Crystal & System & Functional & Remark & Isotropic HFCC of ²⁹Si [MHz] & Silicon-29 dipolar hyperfine coupling constant (A∥ − A$_{iso}$)/2 [MHz] \\
\hline
Si-I & point defect Cu$_{Si}$, charge +1, spin 1, about C3v symmetry, nucleus: Si with 4 Si at 2.35 to 2.38 Å, 5.87 Å from the atom with the most spin, mean of 3 alike & PBEsol on HSE06 geometries & the ground state is unsure; the isotropic part lacks core polarization & -4.26 & -1.51 \\